Al(CH$_3$)$_3$ on I-precovered Mo(110) (5.3 I/nm²), 1.12 nm² cell by rev-vdW-DF2 (remark: this method missed its lab check on clean surfaces; an adsorbed state may be short-lived; it binds differently on the clean surface) → shift in adsorption energy vs. the clean surface (positive if weaker) 1.39 eV